Formula & Case & Theory & Al–Cl separation for the bond created by the reaction [Å] & Mayer bond order (MBO) of the Al–Cl bond created during the reaction \\
\hline
encounter complex for gas-phase conversion of WO(CH$_3$)$_3$Cl and Al(CH$_3$)$_3$ into WO(CH$_3$)$_4$ and Al(CH$_3$)$_2$Cl by ligand exchange & singlet state & ωB97X-D3(BJ) & 4.17 & 0.00 \\
transition state for the gas-phase ligand-exchange reaction WO₂Cl₂ + AlH(CH₃)₂ → WH(O)₂Cl + Al(CH₃)₂Cl & step 2 of the 2-step singlet mechanism & ωB97X-D3(BJ) & 2.23 & 0.76 \\
pre-reaction complex of the gas-phase ligand exchange RuCl₂(CO)₃ + Al(CH₃)₃ → Ru(CH₃)Cl(CO)₃ + Al(CH₃)₂Cl & spin multiplicity 1 & ωB97X-D3(BJ) & 2.45 & 0.41 \\
post-reactive complex for NiCl$_2$ + AlH(CH$_3$)$_2$ → NiHCl + Al(CH$_3$)$_2$Cl (ligand exchange, gas phase) & spin triplet & ωB97X-D3(BJ) & 2.30 & 0.60 \\
an intermediate of the gas-phase ligand exchange Co(tmeda)Cl2 + AlH(CH3)2 → CoH(tmeda)Cl + Al(CH3)2Cl & quartet, with both the old and the new bonds; tmeda: tetramethylethylenediamine & ωB97X-D3(BJ) & 2.26 & 0.69 \\